Simulation summary

1. MoTeO6 in P2/c: r2SCAN+U volume 12.1 Å³ per atom
2. Zr3BeSi3 in Cmcm: r²SCAN volume 16.4 Å³ per atom